{"formula": "ScNiC2", "sg": "P4/nmm", "case": "(100) surface, 10.0 Å film", "xc": "SG4", "calculated Eg [eV]": 0.00}
{"formula": "Mg2SeI2", "sg": "P-3m1, No. 164", "case": "nanosheet, 2-layer", "xc": "rVV10", "E_vac − E_CBM [eV]": 3.83}